First-principles data

Ag3 Hf2 Pd1 [P4mm]
functional: DFT-r2SCAN
largest sphere-integrated spin magnetic moment: 0.18 μB

Fe1 Mg2 Nb1 O6 [R3]
functional: r2SCAN+U
largest sphere-integrated spin magnetic moment: 3.92 μB

Al1 C1 Fe1 V1 [P-3m1]
functional: DFT-r2SCAN
largest sphere-integrated spin magnetic moment: 1.69 μB

Tl3Re2OBr10 [I4/mmm]
functional: r2SCAN+rVV10
largest sphere-integrated spin magnetic moment: 0.98 μB

F3 Fe1 O1 [P-1]
functional: r2SCAN+U+rVV10
largest sphere-integrated spin magnetic moment: 4.07 μB

Co2 Y3 [Cmmm]
functional: DFT-r2SCAN
largest sphere-integrated spin magnetic moment: 1.44 μB

Ca1 Mo1 O3 [P-1]
functional: r2SCAN+U
largest sphere-integrated spin magnetic moment: 1.58 μB

Co2 In1 Zr1 [Fm-3m]
functional: DFT-r2SCAN
largest sphere-integrated spin magnetic moment: 1.46 μB

Fe1 Ir3 [Imm2]
functional: DFT-r2SCAN
largest sphere-integrated spin magnetic moment: 3.27 μB

Co1 Y3 Zn1 [C2/m]
functional: DFT-r2SCAN
largest sphere-integrated spin magnetic moment: 1.14 μB

V3GeCN [P-3m1]
functional: DFT-r2SCAN
largest sphere-integrated spin magnetic moment: 1.23 μB

Co1 Ni1 Zr2 [P21/m]
functional: DFT-r2SCAN
largest sphere-integrated spin magnetic moment: 0.85 μB

Sc14 Y1 Zr1 [P4/mmm]
functional: DFT-r2SCAN
largest sphere-integrated spin magnetic moment: 0.67 μB
energy change from the most favourable altermagnetic order to the most favourable competing order: -80 meV per magnetic atom

Cr1 Pd6 Sc1 [P4/mmm]
functional: DFT-r2SCAN
largest sphere-integrated spin magnetic moment: 3.48 μB

lithium manganese silicate [Pmn21]
functional: r2SCAN+U
largest sphere-integrated spin magnetic moment: 4.08 μB
energy change from the most favourable altermagnetic order to the most favourable competing order: -3.4 meV per magnetic atom

cobalt pyroarsenate [Cm]
functional: r2SCAN+U
largest sphere-integrated spin magnetic moment: 2.61 μB
energy change from the most favourable altermagnetic order to the most favourable competing order: -1.6 meV per magnetic atom

Fe2 I8 Pu1 [C2/m]
functional: r2SCAN+U+rVV10
largest sphere-integrated spin magnetic moment: 4.50 μB

Br5 Cl1 Fr2 Nb1 [I4mm]
functional: r2SCAN+rVV10
largest sphere-integrated spin magnetic moment: 0.62 μB

Sm-type yttrium
functional: DFT-r2SCAN
largest sphere-integrated spin magnetic moment: 0.33 μB

Cr1 In3 Pd12 [P4/mmm]
functional: DFT-r2SCAN
largest sphere-integrated spin magnetic moment: 3.33 μB

triuranium octoxide [Cmmm]
functional: r2SCAN+U
largest sphere-integrated spin magnetic moment: 0.89 μB

Cl6 Na1 Ti1 Tl2 [P-1]
functional: r2SCAN+U+rVV10
largest sphere-integrated spin magnetic moment: 0.83 μB

Mg3TiCo2 [Fd-3m]
functional: DFT-r2SCAN
largest sphere-integrated spin magnetic moment: 1.18 μB
energy change from the most favourable altermagnetic order to the most favourable competing order: -79 meV per magnetic atom

Cl8 Co1 Mg3 [R-3m]
functional: r2SCAN+U+rVV10
largest sphere-integrated spin magnetic moment: 2.68 μB

Zr2FeRu [P4/mmm]
functional: DFT-r2SCAN
largest sphere-integrated spin magnetic moment: 1.66 μB

Ba4 Np3 S10 [I4/mmm]
functional: r2SCAN+rVV10
largest sphere-integrated spin magnetic moment: 2.85 μB

CsFeCl3·2H2O [Pcca]
functional: r2SCAN+U
largest sphere-integrated spin magnetic moment: 3.49 μB
energy change from the most favourable altermagnetic order to the most favourable competing order: -0.1 meV per magnetic atom

In3 La2 Np1 Te6 [C2/m]
functional: r2SCAN+rVV10
largest sphere-integrated spin magnetic moment: 3.83 μB

Ni3 O6 Pa1 [R3]
functional: r2SCAN+U
largest sphere-integrated spin magnetic moment: 1.69 μB

Ti6MnSn2 [P-62m]
functional: DFT-r2SCAN
largest sphere-integrated spin magnetic moment: 1.19 μB

chromium tetraphosphide [C2/m]
functional: DFT-r2SCAN
largest sphere-integrated spin magnetic moment: 2.07 μB

Cr1 N2 Sc1 [R-3m]
functional: DFT-r2SCAN
largest sphere-integrated spin magnetic moment: 2.31 μB